compound & symmetry & system & method & remark & result \\
\hline
2H-MoS2 (P63/mmc) with Cl on 2.08% of the S sites (7.7×10²⁰ cm⁻³) & - & bulk layered crystal, periodic array of neutral dopants, at the undoped r2SCAN+rVV10 lattice, site symmetry m, no spin-orbit coupling & LAK on r2SCAN+rVV10 geometries & not checked against measurements; another form is close in energy, and other methods may prefer it & Cl contribution to the conduction band minimum 1.1 %; CB edge exchange splitting (minority spin minus majority spin) 0.010 eV \\
CO on I/Mo(110) at an I precoverage of 6.2 atoms/nm² & - & 1.12 nm² of surface per periodic cell & optB88-vdW//rev-vdW-DF2 & the same calculation in rev-vdW-DF2 missed its lab check on clean surfaces & chemisorption or physisorption energy (negative if bound) -1.71 eV; ΔE_ads relative to the clean surface (positive = weaker adsorption) 0.20 eV \\
an extra K atom in amorphous Y2Si2O7 & - & Fermi level at mid-gap & DD-PBE0 on r2SCAN geometries & not checked against measurements; a learned potential made the glass & stable charge state q 1 e \\
amorphous In-Ga oxide (In:Ga = 2:1) & - & O atom (bonded to 2 In and 1 Ga at 1.87 to 2.19 Å), defect-free, quenched sample 5 & LAK on r2SCAN geometries & such values missed their lab check; a learned potential made the glass & ¹⁷O C_Q 4.18 MHz \\
the reaction acac* → CH3C(O)CHC(CH2)O* + H* on Ir(100) & - & acac: acetylacetonate & harmonic transition-state theory on optB88-vdW//rev-vdW-DF2 & the same calculation in rev-vdW-DF2 missed its lab check on barriers & log10 of the forward rate coefficient in s⁻¹ at 200 °C 6.8; log10 of the forward rate coefficient in s⁻¹ at 300 °C 7.7; log10 of the forward rate coefficient in s⁻¹ at 400 °C 8.4; log10 of the reverse rate constant in s⁻¹ at 300 °C, per site at unit coverages 3.6 \\
added In atom in a-La₂O₃ & - & q = +1, midgap Fermi level, mean over the most stable site in each supercell & r2SCAN+rVV10 on r2SCAN geometries & not checked against measurements; a learned potential made the glass; the glass settled further in some cells & E_sol (ref. bulk In) -0.87 eV; E_sol (ref. free In atom) -3.52 eV \\
p(2×2) asymmetric-dimer model of clean Si(100) & - & one impact of a neutral 25 eV Ne atom, normal incidence, aimed 0.1 Å from the topmost Si atom, impact parameters 0.10 Å to top-layer Si and 1.82 Å to Si lying 1.4 Å below the top, slab temperature 0 K & r2SCAN molecular dynamics & not checked against measurements; the slab is thin for this impact; not converged with the k-mesh; one trajectory, not a mean & number of the slab's bonds left broken between the atoms that remain, after relaxing 10; new-bond count of the slab between retained atoms, after relaxing 15 \\
hydroxylated monoclinic HfO₂(-111) surface with terminal and bridging OH densities of 2.3 and 2.3 nm⁻², respectively & - & reaction O-H* + Sb(OEt)3 → O-Sb(OEt)2* + EtOH (first ligand exchange), cell cross-section 1.31 nm² parallel to the surface & RPBE//r2SCAN+rVV10 & not checked against measurements & reaction energy at the most stable site found, from separated reactants to separated products -0.51 eV \\
V_N center near the BN (hexagonal)/WSe₂ (monolayer) interface & - & 5.1 Å into the h-BN from interface 1, at a site bonded to 3 B & TASK & one site in one model; one charge is only metastable; includes a wider rearrangement of the stack; the same calculation in HSE06 missed its lab check & defect level (+1/0) above the valence band edge of monolayer WSe₂ 1.72 eV \\
GaAl₃P₄ & P-43m, No. 215 & Sr_Al, alloy with an ordered atomic arrangement & DD-RSH-CAM & this method missed its lab check & highest stable charge state 1 e; lowest stable charge state -1 e \\
wurtzite AlN & P6₃mc, No. 186 & nearest-neighbor Nᵢ–Nᵢ pair, charge +1, spin 1/2, about C1 symmetry, nucleus: Al with 4 N at 1.87 to 1.88 Å, 2.76 Å from the atom with the most spin & r2SCAN on HSE06 geometries & - & e²qQ/h of ²⁷Al 4.75 MHz; N↑ − N↓ in the atom's Voronoi cell 0.011 electrons \\
adsorbed Cr monomer on ML 1T-ZrS₂ & - & - & PBEsol & the same calculation in r2SCAN+rVV10 missed its lab check on metal adatoms; a closer site of lower spin may have been missed & adsorption energy relative to the free atom (negative = bound) -3.553 eV \\